First-principles data

Calculations on ZnCl2 [R-3m] with GGA-PBE (remark: doubtful) yield a hole mass (harmonic mean over directions) of 1.766 m_e.
Calculations on a two-dimensional (2D) nanosheet of Bi2GeTe4 with r²SCAN (remark: doubtful) yield an ionization potential of 4.8 eV.